First-principles data

We ran PBEsol on a 2D slab of MoReSe4 (uniaxial strain εxx = +0.5%, x ∥ shortest lattice vector) and found that its workfunction is 4.3 eV.